Simulation summary

compound, symmetry, theory, remark, E_form [eV atom⁻¹]
ordered PtTe0.875Se0.125, R3m, r2SCAN+D3(BJ), -, -0.4
Ba6SrCa5Mg4, C2/m, HSE06 hybrid DFT, doubtful: it includes the strain energy of another functional's geometry, 0.0
Zr3HfTi2Ge2P, Amm2, r2SCAN meta-GGA, -, -1.0
NbWS3Se, P21/m, rVV10, -, -0.9
Ti4ZnGeC2, P-6m2, PET-MAD-S 1.6 (machine-learned potential), -, -0.8
CuGeSiP3, Cm, DFT (PBEsol), -, -0.2
InPd4Sb3, Imm2, r2SCAN meta-GGA, -, -0.5
CaPd2InGa, P4/nmm, HSE06 hybrid DFT, doubtful: it includes the strain energy of another functional's geometry, -0.8
Ba6PtS5, C2/m, r2SCAN meta-GGA, -, -2.2
Ti3VPd8, C2/m, DFT (PBEsol), doubtful: it relaxed to a cell whose proportions differ from the given one's by over 8%, -0.6
Zr2Ta3Ge4, P2_1/c, HSE06 hybrid DFT, doubtful: it includes the strain energy of another functional's geometry, -0.7
Zr5Rh4Cu, P4/mmm, AM05, doubtful: it includes the strain energy of another functional's geometry, -0.6
C54 TiGe2, Fddd, r2SCAN meta-GGA, -, -0.4
La2AgGa2, P4/mbm, HSE06 hybrid DFT, doubtful: it includes the strain energy of another functional's geometry, -0.5
TiMoC, I4_1md, DFT-LDA, doubtful: it includes the strain energy of another functional's geometry, -0.4
SrCa3MgZn3, Fmmm, r2SCAN meta-GGA, -, -0.1